Simulation summary

Formula; Case; Theory; Remark; Result
thermal ALD of Mo on Mo(110) from MoHCp(CO)3, then (CH3)3CNH2; doses: 10 Pa for 2 s then 100 Pa for 10 s, with 5 s purges; a mean-field microkinetic model on r²SCAN+rVV10//rev-vdW-DF2 (worse than guessing on published processes); "this model missed its lab check; the model has no sink for the precursor's carbon, so any that stays limits growth; no growth of Mo, with solid C favoured; that may be false, as this functional puts deposition too far uphill"; "net Mo deposition per ALD cycle at 100 °C 0.00 atoms/nm²; net Mo deposition per ALD cycle at 300 °C 0.00 atoms/nm²; net Mo deposition per ALD cycle at 400 °C 0.00 atoms/nm²"
MoSi₂ thermal ALD with alternating MoCl₅ and SiH₃CH₃ pulses, MoCl₅ first, on Si-terminated tetragonal MoSi₂(112); doses: 10 Pa for 2 s then 100 Pa for 10 s, with 5 s purges; a mean-field microkinetic model on optB88-vdW//rev-vdW-DF2 (worse than guessing on published processes); "this model missed its lab check; some by-products' volatility is assumed; saturation is unsure, as dense layers rebuild the surface; no growth of MoSi2, with solid MoCl2 favoured; that may be false, as this functional puts deposition too far uphill; not yet steady"; "net Mo deposition per ALD cycle at 100 °C 0.00 atoms/nm²; net Si deposition per ALD cycle at 100 °C -0.012 atoms/nm²"
thermal ALD of Mo3Si on Si-terminated Mo3Si(110) from MoF5, then Si2Cl6, then H2; doses: 10 Pa for 2 s then 100 Pa for 10 s then 100 Pa for 10 s, with 5 s purges; a mean-field microkinetic model on RPBE//rev-vdW-DF2 (worse than guessing on published processes); "this model missed its lab check; growth from the precursor alone may be false; saturation is unsure, as dense layers rebuild the surface; no growth of Mo3Si; that may be false, as this functional puts deposition too far uphill"; "net Mo deposition per ALD cycle at 100 °C 0.00 atoms/nm²; net Si deposition per ALD cycle at 100 °C 0.00 atoms/nm²; net Mo deposition per ALD cycle at 200 °C 0.00 atoms/nm²; net Si deposition per ALD cycle at 200 °C 0.00 atoms/nm²"